Q: What does HSE06 give for a sheet of InSbSeTe2 (remark: doubtful)?
A: The CBM depth below vacuum is 4.84 eV.

Task: estimate the r²SCAN result for a neutral Si vacancy (site 1 of 2) in SnGe3Si in Imm2 (30-atom cell).
Answer: mean density of states in a window of roughly ±0.4 eV centred on EF 0.185 states/eV per atom

Task: estimate the LDA result for Te4AsP3S2 in Cm.
Answer: enthalpy of formation -0.01 eV/atom

Q: What does MACE-MPA-0+D3(BJ) (machine-learned potential) give for Ga₂Li₂SeTe₃ in C2?
A: The Hill shear modulus is 13.64 GPa, the Young's modulus E in the Hill approximation is 36.29 GPa, the highest zone-center phonon frequency of the computed cell is 368.5 cm-1, the VRH Poisson's ratio is 0.330, the longitudinal sound velocity vl (polycrystalline) is 3.382 km/s and the transverse sound velocity vt of the polycrystalline aggregate is 1.702 km/s.

Task: estimate the PBEsol result for a neutral rhodium-on-magnesium antisite defect in GaRhMg₂ in P6₃/mmc (32-site supercell).
Answer: mean density of states in a window of roughly ±0.4 eV centred on EF 0.464 states/eV per atom

Q: What does r²SCAN give for Cd₄Mg₂Te₃Se₃ in P1?
A: The average volume per atom is 31.2 A^3/atom.

Q: What does HSE06 give for substitutional niobium on the lutetium site in fergusonite TaLuO₄ in C2/c (1 in every 4 substituted)?
A: The calculated width of the largest electronic gap close to EF is 3.061 eV, the calculated energy of the lowest unoccupied state relative to the highest occupied state is 1.794 eV, the total magnetization of the cell is 2 μ_B and the largest atomic spin magnetic moment is 1.516 μ_B.

Task: estimate the HISS+SOC result for HfIn₂Se₃ in P2₁/m.
Answer: calculated smallest valence-to-conduction band gap at the same k-point 0.866 eV and hole effective mass (harmonic mean over directions) 0.241 m_0

Task: estimate the rev-vdW-DF2 result for a (110)-oriented AlGaSb₂ surface in Pca2₁ (10.6 Å thick layer) (remark: doubtful: it includes the strain energy of another functional's geometry).
Answer: E_surf 0.83 J/m^2

Task: estimate the r2SCAN+D3(BJ)-ATM result for RhCs₄O₄ in C2/m (remark: doubtful).
Answer: hole effective mass (harmonic mean over directions) 2.627 m_0

Q: What does PBEsol give for BiBaLi in P4/nmm?
A: The min. optical phonon freq. at Γ (imag. as negative) is 51.38 cm-1.

Task: estimate the SevenNet-0 (machine-learned potential) result for substitutional cobalt on the silicon site in Ir₃Si in I4/mcm (1 in every 8 substituted).
Answer: energy of substitution 2.31 eV

Task: estimate the r²SCAN result for HfSiO₄ in I4₁md (remark: doubtful: the cell and its end members may not have kept one structure).
Answer: mixing energy relative to HfO₂ and SiO₂ in the P42/mnm structure 174.5 meV per atom

Q: What does rev-vdW-DF2 give for the (100) surface of Na2CN2 in C2/m (14.2 Å film)?
A: The ionisation energy is 4.12 eV.

Q: What does HSE06 give for a neutral strontium vacancy in Fe₂SrBaO₆ in P4/mmm (40-site supercell)?
A: The total magnetization of the cell is 30 μ_B and the largest atomic spin magnetic moment is 3.631 μ_B.

Task: estimate the r²SCAN result for substitutional tellurium on the selenium site in zinc blende ZnSe (1 in every 16 substituted).
Answer: energy of substitution 0.72 eV